Q: What does transition-state theory on optB88-vdW//r²SCAN+rVV10 (no better than guessing on published processes) give for the initial uptake of trimethylaluminium after the inhibitor aniline (100 Pa; a layer with a one-molecule gap in each cell wherever it stays) on bare W(110) versus amorphous SiO2 with 4.1 OH per nm² (precursor at 10 Pa) (remark: r2SCAN+rVV10 missed its lab check on sticking probabilities; first steps on ideal surfaces, not a film's selectivity; one patch of a glass that a learned potential made; the slab has a lower form; this approach missed its lab check on selectivity; uptake on W(110) may be too high)?
A: The log10 of the uptake rate on W(110) over that on SiO2 (150 °C) is 0.0 and the log10 of the uptake rate on W(110) over that on SiO2 (250 °C) is 0.0.